Calculated properties

| Crystal | Symmetry | System | Functional | Shortest distance from Ru to the nearest Ru [Å] | Shortest distance from Ru to the nearest Ti [Å] | Shortest distance from Ru to the nearest Si [Å] | Shortest distance from Ti to the nearest Ti [Å] | Shortest distance from Ti to the nearest Si [Å] | Shortest distance from Si to the nearest Si [Å] |
|---|---|---|---|---|---|---|---|---|---|
| TiSi$_{2}$ | Fddd, orthorhombic | random substitution of titanium by ruthenium, 2.9 defects per 100 lattice sites, i.e. 9% of the Ti sublattice | PBEsol | 3.19 | 3.15 | 2.48 | 3.13 | 2.49 | 2.46 |